Calculated properties

formula  symmetry  case  theory  remark  result
β-gallia  -  defect pair of an aluminum-on-gallium substitution and a lithium-on-gallium substitution, charge +1, spin 3/2, on the Ga site with 4 O at a mean 1.84 Å and the Ga site with 6 O at a mean 2.00 Å, about C1 symmetry, nucleus: Li with 4 O at 1.82 to 1.94 Å, part of the defect, 1.94 Å from the atom with the most spin  HSE06 hybrid DFT  the ground state is unsure  contact hyperfine coupling to the lithium-7 nucleus -3.25 MHz; lithium-7 axial hyperfine parameter (A∥ − a_iso)/2 -0.61 MHz; e²qQ/h for ⁷Li 0.18 MHz; N↑ − N↓ in the atom's Voronoi cell -0.008 electrons; s contribution to the site's PAW-sphere spin magnetisation -0.001 electrons; p-orbital spin population in the atom's PAW sphere -0.003 electrons
B1 magnesia  -  defect pair of a boron-on-magnesium substitution and a lithium-on-magnesium substitution, charge +1, spin 1/2, about Cs symmetry, nucleus: Li with 6 O at 1.99 to 2.26 Å and 1 B at 2.44 Å, part of the defect, 3.85 Å from the atom with the most spin  HSE06 hybrid DFT  HSE06, which gave the structure, may spread the hole too far  contact hyperfine coupling to the lithium-7 nucleus -0.11 MHz; lithium-7 axial hyperfine parameter (A∥ − a_iso)/2 0.45 MHz; e²qQ/h for ⁷Li -0.08 MHz; N↑ − N↓ in the atom's Voronoi cell 0.000 electrons
diamond cubic silicon  -  defect pair of a substitutional gold atom and lithium at an interstitial site, charge -1, spin 1/2, about C1 symmetry, nucleus: Li with 1 Au at 2.44 Å and 9 Si at 2.47 to 2.78 Å, part of the defect, 2.71 Å from the atom with the most spin  r2SCAN on HSE06 geometries  -  contact hyperfine coupling to the lithium-7 nucleus -1.75 MHz; lithium-7 axial hyperfine parameter (A∥ − a_iso)/2 0.51 MHz; e²qQ/h for ⁷Li 0.14 MHz; N↑ − N↓ in the atom's Voronoi cell 0.015 electrons
wurtzite AlN  P63mc  Li on Al's site next to interstitial H, charge +1, spin 1, about Cs symmetry, nucleus: Li with 4 N at 1.90 to 2.16 Å, 1 H at 1.91 Å and 3 Al at 2.50 to 2.54 Å, part of the defect, 2.03 Å from the atom with the most spin  DD-PBE0 on HSE06 geometries  the ground state is unsure  contact hyperfine coupling to the lithium-7 nucleus 12.0 MHz; lithium-7 axial hyperfine parameter (A∥ − a_iso)/2 2.43 MHz; e²qQ/h for ⁷Li 0.28 MHz; N↑ − N↓ in the atom's Voronoi cell 0.085 electrons
α-Al2O3  R-3c  Li on Al's site, charge -1, spin 1/2, about C1 symmetry, nucleus: Li with 5 O at 1.83 to 2.23 Å, part of the defect, 2.41 Å from the atom with the most spin  HSE06 hybrid DFT  -  contact hyperfine coupling to the lithium-7 nucleus -2.39 MHz; lithium-7 axial hyperfine parameter (A∥ − a_iso)/2 1.91 MHz; e²qQ/h for ⁷Li -0.16 MHz; N↑ − N↓ in the atom's Voronoi cell 0.002 electrons